Compound  Space group  Theory  Band gap's slope at 300 K (by thermal expansion) [meV/K]  Band gap's zero point shift (by thermal expansion) [meV]  Band gap's shift at 300 K (by thermal expansion) [meV]
GeSi3O8  P3221  r²SCAN  -0.07  -24  -34